DFT results

crystal	symmetry	case	method	result
monoclinic V<sub>2</sub>SnPt<sub>2</sub>Se<sub>10</sub>	Cm, monoclinic	-	r2SCAN+D3(BJ)	mean spacing of the layers 5.650 Å
Al2PAs	Pmm2	Te substituting for As (site 3 of 3), 1 in 6	revTPSS	theoretical widest gap near the Fermi level 0.964 eV; theoretical gap between filled and empty levels 0.000 eV
Cs2VCl4Br2	I4/mmm	Sr substituting for Cs, 1 in 8	MACE-MPA-0 (machine-learned potential)	substitution energy -2.2 eV
tetragonal Pt<sub>4</sub>NiAu	P4/mmm, tetragonal	-	LDA	density of states within about 0.4 eV of the Fermi level 1.322 states/eV per atom; spin polarisation near the Fermi level -10.81 %; largest spin moment on one atom 0.526 μB
MnSiGe	Fmm2	-	GGA-PBEsol	density of states within about 0.4 eV of the Fermi level 0.376 states/eV per atom; spin polarisation near the Fermi level 60.54 %; largest spin moment on one atom 1.074 μB; magnetocrystalline anisotropy (positive for an easy axis) 0.013 meV/atom; magnetocrystalline anisotropy per volume (positive for an easy axis) 0.166 MJ/m³; orbital moment of the most magnetic element 0.003 μB
CaPdGa2Ge	I4mm	(100) surface, 8.2 Å film	vdW-DF3-opt1	density of states within about 0.2 eV of the Fermi level 0.315 states/eV per atom
tetragonal ordered AlP<sub>0.4</sub>Sb<sub>0.6</sub>	I-4m2, tetragonal	neutral aluminum vacancy (site 2 of 3), 50-atom host supercell	r²SCAN	net spin moment of the cell 1 μB; largest spin moment on one atom 0.089 μB
tetragonal SrRhGa<sub>3</sub>(1 0 0) surface	I4mm, tetragonal	film thickness 6.5 Å	GGA-PBEsol	surface energy 1.0 J/m2